Q: What does r²SCAN+rVV10 give for Ca2SnGeTe4 [P2/m] (remark: has imaginary modes; without LO-TO splitting)?
A: The ω_max(Γ) is 197 1/cm.

Task: estimate the DFT-r2SCAN result for B2 S2 Se1 [I4_1md, no. 109] (calculated at 600 K).
Answer: cubic anharmonic force as a percentage of the harmonic force at classical thermal displacements 18, percent of heat-carrying phonon scattering due to four-phonon processes 5 and percentage contribution of tunneling to thermal conductivity 3

Q: What does r²SCAN+rVV10 give for Mo3 Se2 Te4 [P-6m2, no. 187]?
A: The dNN(Mo–Se) is 2.56 Å and the dNN(Mo–Te) is 2.71 Å.

Q: What does r²SCAN with spin–orbit coupling give for n-type conduction in ordered CdTe0.75S0.25 [Pmm2, no. 25]?
A: The Seebeck coefficient S at T = 900 K and doping concentration 1e+18 cm⁻³ is -354 uV/K, the Seebeck coefficient S at T = 900 K and doping concentration 1e+19 cm⁻³ is -179 uV/K and the Seebeck coefficient S at T = 900 K and doping concentration 1e+20 cm⁻³ is -65 uV/K.